formula  symmetry  functional  remark  energy of mixing ΔE_mix (reference states: MgTiO₃ and MgHfO₃, both in space group R3̄) [meV/atom]
Mg₂HfTiO₆  R3  WC  doubtful: it includes the strain energy of another functional's geometry  4.555